Calculated properties

Na3PaGe2Te6 in #12 by r2SCAN+rVV10 => protactinium 6d occupation number per atom 2.9, protactinium 5f occupation number per atom 1.7, occupied Pa 5f band centre relative to the VBM -0.98 eV, germanium 4s occupation number per atom 1.9, occupied Ge 4s band centre relative to the VBM -6.63 eV, germanium 4p occupation number per atom 2.0
Ti4PS5 in #12 by r2SCAN meta-GGA => titanium 3d occupation number per atom 2.8, mean energy of the filled titanium 3d states measured from the Fermi level -3.36 eV, phosphorus 3p occupation number per atom 3.9, mean energy of the filled phosphorus 3p states measured from the Fermi level -4.36 eV, sulfur 3p occupation number per atom 4.6, mean energy of the filled sulfur 3p states measured from the Fermi level -3.83 eV
Ba14SrIr intermetallic in #44 by r2SCAN meta-GGA => principal EFG component V_zz at the Sr site 2.22 ×10²¹ V/m², asymmetry parameter of the electric field gradient at Sr 0.76, magnitude of the Sr quadrupole coupling constant 16.3 MHz, highest NQR transition frequency for Sr 2.59 MHz
NaCoIO6 in #149 by r2SCAN meta-GGA => effective density of states in the valence band at 300 K 9.4e+20 cm⁻³, separation of the two highest valence bands in the VBM spin channel 0.01 eV, splitting between the highest spin-up and highest spin-down valence states 0.26 eV
MgAg12Al6 intermetallic in #148 by r2SCAN meta-GGA => hyperbolic window width 0.00 eV, average imaginary part of the interband relative permittivity (800–2500 nm) 56
Gd2CCl in #166 by r2SCAN meta-GGA => mean Bader basin volume V_Bader of Gd 18.0 Å³, mean Bader basin volume V_Bader of C 18.9 Å³, mean Bader basin volume V_Bader of Cl 26.2 Å³
TlHg2PuBr8 in P-1 by HSE06 hybrid DFT => theoretical lowest direct bandgap 2.84 eV
BaAu2In intermetallic in #166 by r2SCAN meta-GGA => Ba 5d projected DOS at the Fermi level (states/eV per Ba atom) 0.50, Au 5d projected DOS at the Fermi level (states/eV per Au atom) 0.082, In 5s projected DOS at the Fermi level (states/eV per In atom) 0.061, In 5p projected DOS at the Fermi level (states/eV per In atom) 0.88
HfTi2Si2 (hafnium titanium silicide) in #127 by r2SCAN meta-GGA => Re(ε) at 633 nm 3.5, imaginary part of the relative permittivity at 633 nm 20
C4H8BrNO2 in P212121 by r2SCAN+rVV10 => carbon 2p occupation number per atom 2.6, occupied C 2p band centre relative to the VBM -5.05 eV, hydrogen 1s occupation number per atom 0.6, occupied H 1s band centre relative to the VBM -5.52 eV, oxygen 2p occupation number per atom 4.4, occupied O 2p band centre relative to the VBM -3.64 eV
HfAlB4 (hafnium aluminum boride) in #191 by r2SCAN meta-GGA => absorption cross section per unit volume of a small sphere in water from 400 to 700 nm 15 μm²/μm³, absorption cross section per unit volume of a small sphere in water from 700 to 1350 nm 8.0 μm²/μm³
K2BaCaCl6 in P21/c by r2SCAN+rVV10 => principal EFG component V_zz at the K site -1.22 ×10²¹ V/m², asymmetry parameter of the electric field gradient at K 0.84, magnitude of the K quadrupole coupling constant 1.78 MHz, highest NQR transition frequency for K 0.987 MHz, principal EFG component V_zz at the Ba site -1.77 ×10²¹ V/m², asymmetry parameter of the electric field gradient at Ba 0.65
CaPt2Ge3 (calcium platinum germanide) in #12 by r2SCAN meta-GGA => mean Bader basin volume V_Bader of Ca 13.6 Å³, mean Bader basin volume V_Bader of Pt 23.9 Å³, mean Bader basin volume V_Bader of Ge 16.9 Å³
holmium trihydride (HoH3) in #165 by r2SCAN meta-GGA => mean Bader basin volume V_Bader of Ho 14.3 Å³, mean Bader basin volume V_Bader of H 7.6 Å³
FeCoAl2 intermetallic in #123 by r2SCAN meta-GGA => iron 3d occupation number per atom 6.9, mean energy of the filled iron 3d states measured from the Fermi level -2.22 eV, cobalt 3d occupation number per atom 8.1, mean energy of the filled cobalt 3d states measured from the Fermi level -2.02 eV, aluminum 3p occupation number per atom 2.4, mean energy of the filled aluminum 3p states measured from the Fermi level -4.23 eV
Li2V2SeS3 in P3m1 by r2SCAN shifted to the HSE06 gap => theoretical absorption onset relative to the band gap 0.87 eV, photon energy hν at the 10 per micron onset of direct absorption 1.80 eV
TlAg2SbCl6 in #148 by HSE06 hybrid DFT => theoretical lowest direct bandgap 3.40 eV, theoretical band gap with SOC 3.07 eV, theoretical SOC-corrected minimum direct gap 3.07 eV
Y4Au3Si (yttrium gold silicide) in #25 by r2SCAN meta-GGA => Im ε_inter at ħω = 0.5 eV 71, Im ε_inter at ħω = 0.75 eV 36, Im ε_inter at ħω = 1 eV 25, Im ε_inter at ħω = 1.25 eV 25, Im ε_inter at ħω = 1.5 eV 24, Im ε_inter at ħω = 2 eV 13
zinc tantalate (ZnTa2O6) in #44 by HSE06 hybrid DFT => theoretical band-gap energy 4.47 eV [measured: ZnTa2O6 (Pbcn): band gap 4.36 eV]
CaAg4Ga in F-43m by r2SCAN meta-GGA => absorption cross section per unit volume of a small sphere in water from 400 to 700 nm 22 μm²/μm³, absorption cross section per unit volume of a small sphere in water from 700 to 1350 nm 4.4 μm²/μm³
Au2ZnBi intermetallic in #11 by r2SCAN meta-GGA => principal EFG component V_zz at the Zn site 2.98 ×10²¹ V/m², asymmetry parameter of the electric field gradient at Zn 0.93, magnitude of the Zn quadrupole coupling constant 8.78 MHz, highest NQR transition frequency for Zn 2.35 MHz, principal EFG component V_zz at the Bi site 17.8 ×10²¹ V/m², asymmetry parameter of the electric field gradient at Bi 0.26
C26H36Br2N4O6 in #2 by r2SCAN+rVV10 => hull distance 165 meV atom⁻¹, E_coh 4.65 eV per atom, mass density 1.65 g/cm^3
Rb3Ce2YSe6 (rubidium cerium yttrium selenide) in #12 by r2SCAN+rVV10 => principal EFG component V_zz at the Y site 1.22 ×10²¹ V/m², asymmetry parameter of the electric field gradient at Y 0.07
C8H6BrCl3O in #2 by r2SCAN+rVV10 => B/G ratio 2.48, longitudinal sound velocity v_L 2.88 km s⁻¹, transverse acoustic velocity 1.47 km s⁻¹, Debye-averaged speed of sound 1.65 km s⁻¹, Debye temperature 210 K, minimum phonon thermal conductivity 0.59 W/(m·K)